At the DFT (LDA) level, trigonal WS2 (tungsten sulfide) (P-3m1) (remark: doubtful: it includes the strain energy of another functional's geometry) shows an energy relative to the 2H phase of 295.1 meV atom⁻¹.